monoclinic Ag2NiCr2Se6 (C2/m, monoclinic) by r2SCAN -> mean phonon frequency 148 cm-1, Debye temperature of the mean phonon frequency 283 K, widest phonon gap 37 cm-1, zero point energy 27.4 meV/atom, isochoric specific heat at 298 K 0.306 J/(g K)
monoclinic C8H10Mn3N8O10 (P21/c, monoclinic) by r2SCAN+rVV10 -> rms displacement at 298 K (O, a) 0.141 Å, rms displacement at 298 K (O, b) 0.109 Å, rms displacement at 298 K (O, c) 0.158 Å, rms displacement at 298 K (N, a) 0.119 Å, rms displacement at 298 K (N, b) 0.118 Å, rms displacement at 298 K (N, c) 0.139 Å
beta-Y2Si2O7 (C2/m) by r2SCAN -> highest mode slope 4.8 cm-1/GPa, highest mode Gruneisen parameter 0.64, least Gruneisen parameter of modes from 50 cm-1 -2.3, bulk modulus 145 GPa; vs lab value: Y2Si2O7 (γ, P21/c): bulk modulus 112 GPa (ceramic)
KVH2Cl8 (P-1) by r2SCAN+rVV10 -> vibrational free energy (50 K) 58 meV/atom, vibrational free energy (100 K) 52 meV/atom, vibrational free energy (200 K) 31 meV/atom, vibrational free energy (298 K) 0.0 meV/atom, vibrational free energy (600 K) -135 meV/atom, vibrational free energy (1000 K) -369 meV/atom